Calculated properties

monoclinic Ba6S5Te (C2/m) was studied in DFT-r2SCAN, where its volume equals 34.9 Å³/atom.